| Formula | Space group | Case | Functional | Result |
|---|---|---|---|---|
| rubidium silver selenide (RbAg₃Se₂) | #164 | As_Se, 1 in every 12 substituted | r2SCAN | lattice constant a 5.827 Å; lattice constant c 6.381 Å; mean distance from the doped site to its 3 nearest neighbours 2.504 Å; change in volume per atom -0.317 % |
| PtNi2Cu3Al6 | P4mm | Co substituting for Ni (site 1 of 2), 1 in 8 | r2SCAN | lattice constant a 2.907 Å; lattice constant c 18.13 Å; mean distance from the doped site to its 14 nearest neighbours 2.647 Å; change in volume per atom 0.117 % |
| barium niobium oxide (Ba₂Nb₂O₇) | #36 | Sn_Nb (6-fold site), 1 in every 8 substituted | HSE06 | lattice constant a 4.025 Å; lattice constant b 5.926 Å; lattice constant c 14.05 Å; mean distance from the doped site to its 6 nearest neighbours 2.067 Å; change in volume per atom -0.368 % |
| vanadium thallium fluoride (VTl₂F₄) | #139 | - | PBEsol | lattice constant a 4.044 Å; lattice constant c 14.31 Å; density 7.598 g/cm³; mean distance to the nearest neighbour 2.258 Å; mean distance from V to its 6 nearest neighbours 2.021 Å |
| AlAsSe₃ | #12 | - | r2SCAN+D3(BJ) | lattice constant a 17.19 Å; lattice constant b 3.517 Å; lattice constant c 10.07 Å |
| zirconium cobalt silicide (ZrCoSi) | #129 | - | r2SCAN | lattice constant a 3.738 Å; lattice constant c 6.399 Å; density 6.622 g/cm³; mean distance to the nearest neighbour 2.458 Å; shortest distance between two atoms 2.315 Å |
| In2Ga2N3As | P3m1 | - | r2SCAN | lattice constant a 3.561 Å; lattice constant c 11.71 Å |
| Ni-Ag compound Ni₇Ag₂ | #162 | - | PBEsol | lattice constant a 4.449 Å; lattice constant c 6.215 Å |
| Ti-Au-Zn-Ga compound TiAuZnGa | #47 | Ag_Zn, 1 in every 8 substituted | r2SCAN | lattice constant a 3.904 Å; lattice constant b 3.925 Å; lattice constant c 4.112 Å; mean distance from the doped site to its 12 nearest neighbours 2.846 Å; change in volume per atom 0.822 % |
| rubidium thallium sulfide (RbTlS₅) | #8 | - | HSE06 | lattice constant a 11.01 Å; lattice constant b 8.990 Å; lattice constant c 4.690 Å |
| silver indium gallium selenide (Ag₃In₂GaSe₆) | #5 | - | r2SCAN | lattice constant a 8.626 Å; lattice constant b 11.58 Å; lattice constant c 13.65 Å; β of the conventional cell 108.4 ° |
| RhLaAsF | #129 | - | r2SCAN | lattice constant a 4.034 Å; lattice constant c 8.740 Å; density 7.841 g/cm³; mean distance to the nearest neighbour 2.535 Å; shortest distance between two atoms 2.481 Å |